DFT (PBEsol) run on BaCa2P2(10-11) (P-3m1, #164), 3.6 Å thick finished: electron affinity (EA) = 1.9 eV
TASK run on VPt2S3Se3 (Cm, #8), isolated sheet, 2-layer stack finished: net magnetic moment μ = 0.1 μB per atom